First-principles data

[HSE06 on r2SCAN geometries] amorphous InGaZnO4 generated with a cooling rate of 3 K/ps, O atom (bonded to 2 Ga and 1 Zn at 1.86 to 2.00 Å), no defects, quench #8 (remark: such values missed their lab check; a learned potential made the glass): ¹⁷O C_Q = 5.45 MHz